DD-r²SCAN run on baddeleyite-type HfO2, complex of a H interstitial defect and Y at the Hf position, minimum-energy configuration at every charge state (remark: the supercell may bias an open shell's anisotropy; not checked against measurements) finished: slope of the formation energy with tensile biaxial strain in the (001) plane (charge +1, Fermi level at the valence band top) = -186 meV/%, slope of the formation energy with tensile strain under uniaxial stress along [100] (charge +1, Fermi level at the valence band top) = -32 meV/%
DFT-r2SCAN run on beta-Ga2O3 in C2/m, Fe on Ga's site next to Si on Ga's site, in its lowest form at each charge (remark: the supercell may bias an open shell's anisotropy; not checked against measurements) finished: slope of the formation energy with tensile biaxial strain in the (001) plane (charge 0) = -33 meV/%, slope of the formation energy with tensile strain under uniaxial stress along [100] (charge 0) = -10 meV/%